Calculated properties

orthorhombic ordered Hf0.25Zr0.25Ti0.5GeSi (C222), uniaxial strain ∥ [010]: -0.75% by r²SCAN => longest distance from Ti to its first shell of neighbours 2.961 Å, mean transverse strain 0.159 %
orthorhombic C1 N2 Ti3 (Immm), (001) in-plane biaxial strain of -0.8% by GGA-PBE => longest distance from Ti to its first shell of neighbours 2.158 Å, strain normal to the (001) plane 0.439 %
HfZr2TiO8 (C222), -1% biaxial strain in the (001) plane by GGA-PBEsol => longest distance from Ti to its first shell of neighbours 2.006 Å, strain normal to the (001) plane 1.230 %
monoclinic Nb2 Ru5 Ti3 (P2/m), uniaxial strain ∥ [100]: +0.8% by r²SCAN => longest distance from Ti to its first shell of neighbours 2.703 Å, mean transverse strain -0.245 %
monoclinic N2 Nb1 Ti1 (C2/m), uniaxial strain ∥ [100]: -1.6% by LDA => longest distance from Ti to its first shell of neighbours 2.127 Å, mean transverse strain 0.482 %
TaTi3Si4 (Pmmm), +1% biaxial strain in the (100) plane by GGA-PBE => longest distance from Ti to its first shell of neighbours 2.954 Å, strain normal to the (100) plane -0.907 %
orthorhombic O4 Si1 Ti1 (Cmmm), (010) in-plane biaxial strain of +1.5% by GGA-PBE => longest distance from Ti to its first shell of neighbours 2.018 Å, strain normal to the (010) plane -0.261 %
orthorhombic Ba1 O3 Ti1 (Amm2), (001) in-plane biaxial strain of -0.8% by GGA-PBEsol => longest distance from Ti to its first shell of neighbours 2.158 Å, strain normal to the (001) plane 0.426 %